First-principles data

harmonic transition-state theory on rev-vdW-DF2 predicts that the reaction CH2N* → CH2* + N* on Ru(10-15) (remark: this method missed its lab check on barriers) has a log10 of the forward rate constant in s⁻¹ (200 °C) of 4.3, a log10 of the forward rate constant in s⁻¹ (300 °C) of 5.9, a log10 of the forward rate constant in s⁻¹ (400 °C) of 7.0 and a log10 of the backward rate constant in s⁻¹ (300 °C, per site at unit coverages) of 2.3.

harmonic transition-state theory on r2SCAN+rVV10//rev-vdW-DF2 predicts that the dissociation of Ir(hfac)(CO)* into Ir(CO)* and hfac* on Ir(111) (hfac: hexafluoroacetylacetonate) (remark: the same calculation in rev-vdW-DF2 missed its lab check on barriers; DFT didn't follow the whole path) has a log10 of the forward rate constant in s⁻¹ (200 °C) of 5.9, a log10 of the forward rate constant in s⁻¹ (300 °C) of 7.1, a log10 of the forward rate constant in s⁻¹ (400 °C) of 7.9 and a log10 of the backward rate constant in s⁻¹ (300 °C, per site at unit coverages) of 8.7.

harmonic transition-state theory on r2SCAN+rVV10//rev-vdW-DF2 predicts that the elementary step CH3Br* + * → CH3* + Br* on Mo(110) (remark: the same calculation in rev-vdW-DF2 missed its lab check on barriers) has a log10 of the forward rate constant in s⁻¹ (200 °C) of 9.4, a log10 of the forward rate constant in s⁻¹ (300 °C) of 10.0, a log10 of the forward rate constant in s⁻¹ (400 °C) of 10.5, a log10 of the backward rate constant in s⁻¹ (300 °C, per site at unit coverages) of -12.8 and a log10 of the reaction probability per collision from the gas (300 °C) of 0.0.

harmonic transition-state theory on optB88-vdW//rev-vdW-DF2 gives the elementary step CH2CH* + * → CH2C* + H* on Rh(111) (remark: the same calculation in rev-vdW-DF2 missed its lab check on barriers) a log10 of the forward rate constant in s⁻¹ (200 °C) of 11.9, a log10 of the forward rate constant in s⁻¹ (300 °C) of 12.1, a log10 of the forward rate constant in s⁻¹ (400 °C) of 12.2 and a log10 of the backward rate constant in s⁻¹ (300 °C, per site at unit coverages) of 7.7.